Simulation summary

Ru(0001), with a quarter layer of O in hcp hollows (2×2), reaction BuSH → SBu* + H* (by S-H scission, with the H going to the surface's O; BuSH = butanethiol), 1.01 nm² cell / optB88-vdW//r2SCAN+rVV10 (remark: not checked against measurements) / reaction energy to the adsorbed products relative to the separated reactants (annealed surface): -1.95 eV
bare Mo(110) surface, reaction MoO2Cl2 → MoO2Cl* + Cl* at a full inhibitor layer of acetic acid (bound by AcOH → C2H3O* + O* + ½ H2; 3.9 per nm²), surface cell area 1.54 nm² / rev-vdW-DF2//r2SCAN+rVV10 (remark: not checked against measurements) / reaction energy from the separated reactants to the adsorbed products: -1.00 eV
amorphous InGaZnO4 with 6.9 OH per nm², reaction O-H* + O-SiH(NMe2)2* → (O)2SiH(NMe2)* + HNMe2 (later ligand exchange; following O-H* + SiH(NMe2)3 → O-SiH(NMe2)2* + HNMe2; the grafted Si is bonded to one O of the surface), 1.16 nm² cell / r2SCAN+rVV10 (remark: not checked against measurements; may be largely strain; one patch of a glass that a learned potential made) / overall reaction energy, products separated: 1.22 eV / reaction energy to the adsorbed products, before desorption: 0.58 eV / desorption energy E_des (gaseous product): 0.64 eV
amorphous Si₃N₄ with 4.3 NH₂ and 4.3 NH per 100 Å² of surface, reaction N-[C3H7Cl2Si]* + MoO2Cl2 → N-MoOCl2(O[C3H7Cl2Si])* at a full inhibitor layer of trichloro(propyl)silane (bound by Si(nPr)Cl3 + H* → SiC3H7Cl2* + HCl; 2.6 per nm²), less one molecule per cell,, surface cell area 1.16 nm² / HSE06-D3(BJ)//r2SCAN+rVV10 (remark: not checked against measurements; its edge-sharing tetrahedra may be unusually reactive; one patch of a glass that a learned potential made; the slab has a lower form) / reaction energy from the separated reactants to the adsorbed products: -0.59 eV